First-principles data

InAl2P3 (Immm, No. 71), cell parameters taken from GaAl2P3 by r2SCAN+rVV10 => electronic DOS in a window of about ±0.2 eV centered on the Fermi energy 0.357 states/eV per atom
Ge3O4 (P21/c, No. 14), uniaxial strain ∥ [001]: -0.75% by DD-RSH-CAM => calculated energy band gap 3.79 eV
CoPtCu (Imm2, No. 44) by DFT-LDA => formation energy from the elements 0.00 eV atom⁻¹
BeZn3S4 (P-43m, No. 215) by PBEsol on HSE06 bands+SOC => directionally averaged electron mobility at 300 K 358.8 cm2/V·s, hole mobility μ_h at 300 K (averaged over directions) 36.14 cm2/V·s
MgCd3SSe3 (R3m, No. 160), +1% (0001) biaxial strain by r²SCAN => lowest Γ-point phonon frequency excluding acoustic modes (imaginary reported as negative) 29.88 1/cm
VNi2Ga (P4/mmm, No. 123) by GGA-PBEsol => lowest Γ-point phonon frequency excluding acoustic modes (imaginary reported as negative) 152.3 1/cm, phonon resistivity ρ_ph perpendicular to c at T = 300 K 21.42 micro-ohm cm, 300 K lattice-scattering resistivity along c 17.65 micro-ohm cm, dimensionless electron–phonon coupling λ_el-ph 0.535, 300 K electron mean free path 4.481 nm
BiSbS2O6F2 (Pm, No. 6) by GGA-PBEsol => crystal density 4.252 g/cc, nearest-neighbor distance averaged over all atoms 1.724 Å, a-axis length 4.596 Å, cell length b 6.944 Å, lattice parameter c 6.472 Å, mean separation ⟨d⟩ between bismuth and its 7 closest neighbors 2.384 Å
Ti2VAg (P42/mmc) by optB88-vdW => volume 15.8 Å^3/atom